thermal ALD of Cu on Cu(111) from Cu(dmap)2, then AlH3(N(CH3)3) (doses: 10 Pa for 2 s then 100 Pa for 10 s, with 5 s purges, dmap: 1-dimethylamino-2-propoxide) was studied in a mean-field microkinetic model on optB88-vdW//rev-vdW-DF2 (worse than guessing on published processes) (remark: this model missed its lab check; deposition by the precursor itself is probably false at low temperatures; the precursor already loosens a ligand as it lands; the model has no sink for the precursor's carbon, so any that stays limits growth; unlimited, CVD-like growth from an endless supply of gas, off the film's composition; the co-reactant alone keeps depositing its own metal), where its net number of Cu atoms deposited per unit area per cycle at 100 °C equals 110 atoms/nm², its net number of Cu atoms deposited per unit area per cycle at 200 °C equals 8300 atoms/nm², its net number of Cu atoms deposited per unit area per cycle at 300 °C equals 120000 atoms/nm² and its net number of Cu atoms deposited per unit area per cycle at 400 °C equals 120000 atoms/nm².